DFT results

| Formula | Space group | Method | Result |
|---|---|---|---|
| Ni5ZrSi2 | Immm, #71 | DFT (r2SCAN) | unscreened plasma energy of free electrons 3.07 eV; least unscreened plasma energy over polarisations 2.65 eV; lowest plasmon 18.45 eV; plasmonic quality −ε1/ε2 at 633 nm 0.25; sunlight absorbed by an opaque piece 40 %; daylight through a 10 nm film 27 % |
| PtAuInTe3 | Cmcm | r2SCAN+rVV10 | unscreened plasma energy of free electrons 4.06 eV; least unscreened plasma energy over polarisations 3.54 eV; lowest plasmon 15.74 eV; plasmonic quality −ε1/ε2 at 633 nm 0.36; sunlight absorbed by an opaque piece 36 %; daylight through a 10 nm film 22 % |
| Hf3Pd12Bi | P4/mmm | DFT (r2SCAN) | unscreened plasma energy of free electrons 2.41 eV; least unscreened plasma energy over polarisations 1.00 eV; sunlight absorbed by an opaque piece 44 %; daylight through a 10 nm film 12 %; width of hyperbolic range 0.01 eV; mean interband ε2 from 800 to 2500 nm 25 |
| Sn4Ni | P4/mmm, #123 | DFT (r2SCAN) | unscreened plasma energy of free electrons 7.02 eV; least unscreened plasma energy over polarisations 6.83 eV; lowest plasmon 14.02 eV; plasmonic quality −ε1/ε2 at 633 nm 0.81; sunlight absorbed by an opaque piece 26 %; daylight through a 10 nm film 18 % |
| Zn7Ag2La3 | R-3m, #166 | DFT (r2SCAN) | unscreened plasma energy of free electrons 3.61 eV; least unscreened plasma energy over polarisations 3.47 eV; lowest plasmon 11.48 eV; plasmonic quality −ε1/ε2 at 633 nm 0.38; sunlight absorbed by an opaque piece 32 %; daylight through a 10 nm film 23 % |
| In3CuCa3Si2 | P-62m, #189 | DFT (r2SCAN) | unscreened plasma energy of free electrons 3.03 eV; least unscreened plasma energy over polarisations 2.93 eV; lowest plasmon 12.86 eV; sunlight absorbed by an opaque piece 43 %; daylight through a 10 nm film 16 %; width of hyperbolic range 0.00 eV |
| Ta3MgS6 | P6_322, #182 | DFT (r2SCAN) | unscreened plasma energy of free electrons 2.58 eV; least unscreened plasma energy over polarisations 1.61 eV; lowest plasmon 0.91 eV; width of clear window above plasmon 1.04 eV; sunlight absorbed by an opaque piece 70 %; daylight through a 10 nm film 54 % |
| AlAg5 | Pmmn, #59 | DFT (r2SCAN) | unscreened plasma energy of free electrons 7.80 eV; least unscreened plasma energy over polarisations 7.42 eV; plasmonic quality −ε1/ε2 at 633 nm 3.5; sunlight absorbed by an opaque piece 16 %; daylight through a 10 nm film 46 %; width of hyperbolic range 0.00 eV |
| BaNiIn2 | Cmcm | DFT (r2SCAN) | unscreened plasma energy of free electrons 3.60 eV; least unscreened plasma energy over polarisations 3.03 eV; lowest plasmon 10.33 eV; plasmonic quality −ε1/ε2 at 633 nm 0.11; sunlight absorbed by an opaque piece 44 %; daylight through a 10 nm film 36 % |
| Sc2GaS4 | Fd-3m | DFT (r2SCAN) | unscreened plasma energy of free electrons 2.36 eV; lowest plasmon 1.48 eV; width of clear window above plasmon 0.00 eV; sunlight absorbed by an opaque piece 73 %; daylight through a 10 nm film 87 %; mean interband ε2 from 800 to 2500 nm 4.8 |
| RuV12Si3 | Pmmm, #47 | DFT (r2SCAN) | unscreened plasma energy of free electrons 2.21 eV; lowest plasmon 21.38 eV; plasmonic quality −ε1/ε2 at 633 nm 0.21; sunlight absorbed by an opaque piece 34 %; daylight through a 10 nm film 15 %; width of hyperbolic range 0.00 eV |
| Ir5Ti4Mg | P4/mmm, #123 | DFT (r2SCAN) | unscreened plasma energy of free electrons 3.93 eV; least unscreened plasma energy over polarisations 3.48 eV; lowest plasmon 13.94 eV; sunlight absorbed by an opaque piece 42 %; daylight through a 10 nm film 16 %; width of hyperbolic range 0.00 eV |